Within r2SCAN+rVV10 with HSE06 band edges, the Si3Ge(210) [diamond structure (310)]/CaMg2As2(10-11) interface is found to have a band offset VBM(film) − VBM(substrate) of 0.528 eV and a band offset CBM(film) − CBM(substrate) of -0.490 eV.
the SrCN2(01-12)/Mg2Ge(111) interface was studied in r2SCAN+rVV10 with HSE06 band edges, where its band offset VBM(film) − VBM(substrate) equals -3.12 eV and its band offset CBM(film) − CBM(substrate) equals 0.866 eV.
Within r2SCAN+rVV10 with HSE06 band edges, the YCuS2(100)/TiO2(110) [P42/mnm] interface is found to have a band offset VBM(film) − VBM(substrate) of 2.14 eV and a band offset CBM(film) − CBM(substrate) of 1.42 eV.
the PbSe(110)/InTaO4(110) interface was studied in r2SCAN+rVV10 with HSE06 band edges, where its band offset VBM(film) − VBM(substrate) equals 3.34 eV and its band offset CBM(film) − CBM(substrate) equals -1.71 eV.
Within r2SCAN+rVV10 with HSE06 band edges, the ZnPdF6(01-12)/HfSe3(001) interface is found to have a band offset VBM(film) − VBM(substrate) of -3.23 eV and a band offset CBM(film) − CBM(substrate) of -0.157 eV.
Within r2SCAN+rVV10 with HSE06 band edges, the LiI(100)/Ag3AsS3(11-20) interface is found to have a band offset VBM(film) − VBM(substrate) of -0.921 eV and a band offset CBM(film) − CBM(substrate) of 2.27 eV.
the MoO3(100)/MgGeO3(110) interface was studied in r2SCAN+rVV10 with HSE06 band edges, where its band offset VBM(film) − VBM(substrate) equals -1.67 eV and its band offset CBM(film) − CBM(substrate) equals -3.05 eV.
the BP(110)/cubic HfO2(111) interface was studied in r2SCAN+rVV10 with HSE06 band edges, where its band offset VBM(film) − VBM(substrate) equals 3.44 eV and its band offset CBM(film) − CBM(substrate) equals -0.0385 eV.
the cubic ZnS(110)/TiNb3O6(10-11) interface was studied in r2SCAN+rVV10 with HSE06 band edges, where its band offset VBM(film) − VBM(substrate) equals -0.666 eV and its band offset CBM(film) − CBM(substrate) equals 1.39 eV.
the hexagonal MoS2(0001)/cubic C(111) interface was studied in r2SCAN+rVV10 with HSE06 band edges, where its band offset VBM(film) − VBM(substrate) equals 1.15 eV and its band offset CBM(film) − CBM(substrate) equals -2.71 eV.
the CaSe(100)/Ca2AsI(10-14) interface was studied in r2SCAN+rVV10 with HSE06 band edges, where its band offset VBM(film) − VBM(substrate) equals -0.799 eV and its band offset CBM(film) − CBM(substrate) equals -0.0574 eV.
the PbZrO3(001)/tetragonal BaTiO3(110) interface, fit 2 was studied in r2SCAN+rVV10 with HSE06 band edges, where its band offset VBM(film) − VBM(substrate) equals 1.76 eV and its band offset CBM(film) − CBM(substrate) equals 2.01 eV.
the hexagonal Si3N4(10-10)/NaLuS2(10-14) interface, fit 2 was studied in r2SCAN+rVV10 with HSE06 band edges, where its band offset VBM(film) − VBM(substrate) equals -0.982 eV and its band offset CBM(film) − CBM(substrate) equals 1.56 eV.
Within r2SCAN+rVV10 with HSE06 band edges, the ZnPdF6(01-12)/TaVO5(100) interface is found to have a band offset VBM(film) − VBM(substrate) of -1.49 eV and a band offset CBM(film) − CBM(substrate) of -1.08 eV.
Within r2SCAN+rVV10 with HSE06 band edges, the CaS(100)/BaSnO3(100) interface is found to have a band offset VBM(film) − VBM(substrate) of 1.60 eV and a band offset CBM(film) − CBM(substrate) of 2.41 eV.
Within r2SCAN+rVV10 with HSE06 band edges, the Ba3SiO5(110)/trigonal SiO2(10-10) interface is found to have a band offset VBM(film) − VBM(substrate) of 1.86 eV and a band offset CBM(film) − CBM(substrate) of -1.06 eV.
I-42d AgAlSe2(101) on P4/nmm LaOF(101), fit 2 was studied in r2SCAN+rVV10 with HSE06 band edges, where its band offset VBM(film) − VBM(substrate) equals 1.26 eV and its band offset CBM(film) − CBM(substrate) equals -2.82 eV.
the CuGaTe2(110)/FeSi(110) interface was studied in r2SCAN+rVV10 with HSE06 band edges, where its band offset VBM(film) − VBM(substrate) equals 0.0630 eV and its band offset CBM(film) − CBM(substrate) equals -0.193 eV.
Within r2SCAN+rVV10 with HSE06 band edges, the Ba2ZrO4(001)/Ca4Sb2O(001) interface is found to have a band offset VBM(film) − VBM(substrate) of -3.38 eV and a band offset CBM(film) − CBM(substrate) of -0.130 eV.
Within r2SCAN+rVV10 with HSE06 band edges, the MgTe2(110)/CuInSe2(110) interface is found to have a band offset VBM(film) − VBM(substrate) of 0.0493 eV and a band offset CBM(film) − CBM(substrate) of 1.05 eV.
Fm-3m Li2Se(110) on F-43m InP(110) was studied in r2SCAN+rVV10 with HSE06 band edges, where its band offset VBM(film) − VBM(substrate) equals -0.967 eV and its band offset CBM(film) − CBM(substrate) equals 1.33 eV.
the Sr2NBr(0001)/Fe3Al2Si3(001) interface was studied in r2SCAN+rVV10 with HSE06 band edges, where its band offset VBM(film) − VBM(substrate) equals -0.998 eV and its band offset CBM(film) − CBM(substrate) equals 0.876 eV.
Within r2SCAN+rVV10 with HSE06 band edges, Pnma Ca2Sn(100) on I222 Ag2BaSnS4(001) is found to have a band offset VBM(film) − VBM(substrate) of 0.957 eV and a band offset CBM(film) − CBM(substrate) of 0.0157 eV.
Within r2SCAN+rVV10 with HSE06 band edges, the ZnAl2O4(110)/MgAl2O4(110) interface is found to have a band offset VBM(film) − VBM(substrate) of 0.510 eV and a band offset CBM(film) − CBM(substrate) of -0.721 eV.
Im-3 IrP3(100) on Fd-3m Ge(100) was studied in r2SCAN+rVV10 with HSE06 band edges, where its band offset VBM(film) − VBM(substrate) equals 0.639 eV and its band offset CBM(film) − CBM(substrate) equals 0.664 eV.
Within r2SCAN+rVV10 with HSE06 band edges, the cubic ZrO2(111)/ZnF2(100) interface is found to have a band offset VBM(film) − VBM(substrate) of 1.86 eV and a band offset CBM(film) − CBM(substrate) of 0.699 eV.
the Cu2ZnSiS4(110)/CdZnTe2(001) [zincblende (100)] interface was studied in r2SCAN+rVV10 with HSE06 band edges, where its band offset VBM(film) − VBM(substrate) equals -0.450 eV and its band offset CBM(film) − CBM(substrate) equals 0.721 eV.
Within r2SCAN+rVV10 with HSE06 band edges, the Ca4Sb2O(001)/SiO2(001) [I-42d] interface is found to have a band offset VBM(film) − VBM(substrate) of 4.54 eV and a band offset CBM(film) − CBM(substrate) of -1.93 eV.
the GdVO4(100)/hexagonal CdSe(10-10) interface was studied in r2SCAN+rVV10 with HSE06 band edges (remark: 4f levels left out), where its band offset VBM(film) − VBM(substrate) equals -2.86 eV and its band offset CBM(film) − CBM(substrate) equals 0.139 eV.
the MgAl2C2(10-11)/SnO2(110) interface was studied in r2SCAN+rVV10 with HSE06 band edges, where its band offset VBM(film) − VBM(substrate) equals 3.51 eV and its band offset CBM(film) − CBM(substrate) equals 3.18 eV.
Within r2SCAN+rVV10 with HSE06 band edges, F-43m AlP(110) on Fdd2 Sr3P4(010) is found to have a band offset VBM(film) − VBM(substrate) of -0.996 eV and a band offset CBM(film) − CBM(substrate) of -0.231 eV.
the SrHCl(001)/BaSnO3(100) interface, fit 2 was studied in r2SCAN+rVV10 with HSE06 band edges, where its band offset VBM(film) − VBM(substrate) equals -0.0948 eV and its band offset CBM(film) − CBM(substrate) equals 2.36 eV.